| Compound | Symmetry | System | Functional | Remark | Result |
|---|---|---|---|---|---|
| SO2 | Aea2 | at 6 GPa | r2SCAN+D3(BJ) | - | reciprocal of the direction-averaged inverse hole effective mass 1.385 m0 |
| GeO₆Si₂ | #21 | -1.6% biaxial strain parallel to (001) | GGA-PBEsol | doubtful | reciprocal of the direction-averaged inverse hole effective mass 2.443 m0 |
| Zn4P6N12S | I-43m | -4.5% uniaxial strain along [111] | GGA-PBEsol | doubtful | reciprocal of the direction-averaged inverse hole effective mass 1.736 m0 |
| ordered In₀.₈₇₅Ga₀.₁₂₅Se₀.₅S₀.₅ | #156 | ε_[0001] = -1.5%, uniaxial | rev-vdW-DF2 | - | reciprocal of the direction-averaged inverse hole effective mass 0.151 m0; strain energy 0.726 meV atom⁻¹; uniaxial stress (tension positive) -0.530 GPa |
| CdGaLiSe₄Zn | #82 | +2.25% biaxial strain parallel to (110) | r²SCAN | - | reciprocal of the direction-averaged inverse hole effective mass 0.389 m0; strain energy 6.495 meV atom⁻¹; avg. in-plane stress (+ = tension) 1.849 GPa |
| K2NiF4-type calcium orthogermanate | - | +1.5% biaxial strain parallel to (100) | r²SCAN | - | reciprocal of the direction-averaged inverse hole effective mass 1.315 m0; median optical transition energy E_med 9.641 eV; strain energy 4.852 meV atom⁻¹; avg. in-plane stress (+ = tension) 4.745 GPa |
| Rb2HfClBr5 | I4mm | - | rSCAN | doubtful | reciprocal of the direction-averaged inverse hole effective mass 1.331 m0 |
| AlBIn₅N₇ | #160 | - | GGA-PBEsol | - | reciprocal of the direction-averaged inverse hole effective mass 0.727 m0 |
| Al₂LaO₆Sc | #44 | - | GGA-PBEsol | - | reciprocal of the direction-averaged inverse hole effective mass 1.092 m0 |
| CsAlS2 | C2/c | - | TASK | - | reciprocal of the direction-averaged inverse hole effective mass 2.149 m0 |
| O₁₂Sn₃SrTi₄ | #38 | - | GGA-PBEsol | doubtful | reciprocal of the direction-averaged inverse hole effective mass 0.749 m0 |
| ordered Mg₀.₅Cd₀.₂₅Zn₀.₂₅S | #8 | pressurized to 3 GPa | r²SCAN | - | reciprocal of the direction-averaged inverse hole effective mass 0.549 m0 |